PBEsol predicts that Al3BP2As2 (Pmm2) has a hole effective mass (harmonic mean over directions) of 0.283 m_e.